Simulation summary

## diamond-cubic Ge [Fd-3m], N on Ge's site next to Si on Ge's site, in its lowest form at each charge
DFT-HSE06 results
(+1/0) charge transition level above the VBM at -1.5% hydrostatic volume change: 0.083 eV